* Co2PtNi2, (001) surface slab, t_film ≈ 8 Å, surface ∥ parent {110}_tet, Pd replacing the outermost Co: OFR2 density of states within about 0.2 eV of the Fermi level 1.007 states/eV per atom, spin polarisation near the Fermi level -57.14 %, largest spin moment on one atom 1.873 μB
* WPd3, (100) surface slab, thickness ≈ 9 Å, indexed as {0001} in the underlying hexagonal cell, Au substituted for the outermost Pd: r2SCAN meta-GGA density of states within about 0.2 eV of the Fermi level 0.721 states/eV per atom
* AgMnBr3 (C2/m), neutral Mn-on-Ag antisite, 30-atom cell: DD-r²SCANH theoretical widest gap near the Fermi level 2.935 eV, theoretical gap between filled and empty levels 0.948 eV, net spin moment of the cell 34 μB, largest spin moment on one atom 4.582 μB
* TiCo4Al3 (I4/mmm), neutral Al-on-Ti antisite, 32-atom cell: r2SCAN meta-GGA density of states within about 0.4 eV of the Fermi level 0.412 states/eV per atom, spin polarisation near the Fermi level 54.25 %, net spin moment of the cell 4.704 μB, largest spin moment on one atom 0.525 μB
* 2H-VS2, Ta replacing vanadium, substitution level 1/8: r²SCAN+D3(BJ) substitution energy -0.47 eV
* perovskite YRuO3(1 0 0) surface, film 11.6 angstroms in thickness: r2SCAN meta-GGA surface energy 1.65 J/m²
* Ti3Fe2Ru4Si3 (Imm2, #44): HSE06 hybrid DFT theoretical band gap 1.16 eV
* Hf3ZrO8 (C2/m, #12), neutral vacancy on the Hf sublattice (site 2 of 2), 36-atom supercell: r2SCAN meta-GGA net spin moment of the cell 4 μB, largest spin moment on one atom 0.828 μB
* SrZnO2 (P3_121, #152): DFT (PBEsol) hole mass (harmonic mean over directions) 2.769 m_e, shear modulus (Hill average) 30.51 GPa, Young's modulus (Hill average) 83.13 GPa, elastic constant C11 148.5 GPa, elastic constant C12 94.51 GPa
* IrCo2NiGa4 (R-3m, #166): r²SCAN+rVV10 density of states within about 0.2 eV of the Fermi level 0.247 states/eV per atom, spin polarisation near the Fermi level 11.37 %, largest spin moment on one atom 1.097 μB
* Cu3ZnTe4 (P-43m): r2SCAN meta-GGA density of states within about 0.4 eV of the Fermi level 0.579 states/eV per atom
* GeS2 (Pc), Ir substituting for Ge (site 5 of 6), 1 in 12: DD-r²SCANH theoretical gap between filled and empty levels 1.905 eV, net spin moment of the cell 1 μB, largest spin moment on one atom 0.421 μB